PET-OMat-S (machine-learned potential) run on As4Ba3Ir3NiRu2Sb2 (P1, triclinic) finished: formation energy = -0.58 eV atom⁻¹
MACE-MPA-0 (machine-learned potential) run on Ga2Ti2O7 (P21/c), (010) surface, 9.8 Å film finished: E_surf = 0.74 J/m^2
r2SCAN+SOC run on Cs4CaF5 (I4/m), (001) surface, 4.5 Å film (remark: doubtful) finished: density of states N(E) averaged over approximately EF ± 0.2 eV = 0.308 states/eV per atom
HSE run on CaGe2PtSi(100) surface (I4mm, tetragonal), thickness t = 17.4 Å finished: theoretical band gap = 0.00 eV
GGA-PBEsol run on Sc4IrCu2Zn (R-3m), (10-10) surface, 6.6 Å film finished: density of states N(E) averaged over approximately EF ± 0.2 eV = 0.778 states/eV per atom
PET-MAD-S 1.6 (machine-learned potential) run on GeNbSi2Ta2Ti3 (Amm2, orthorhombic) finished: V/N = 15.9 Å³ per atom
GGA-PBEsol run on GeO5Sb2 (Cmc21, orthorhombic) finished: electron band mass = 0.56 m_e
DD-r2SCANH run on Mo4SSeTe6 (P1, triclinic), scandium replacing molybdenum (Sc_Mo) (site 2 of 4), 1-in-16 replacement finished: theoretical widest DOS gap near the Fermi level EF = 0.232 eV, theoretical electronic gap between occupied and empty levels = 0.232 eV, total spin magnetic moment of the cell = 1 Bohr magnetons, maximum local spin moment = 0.462 Bohr magnetons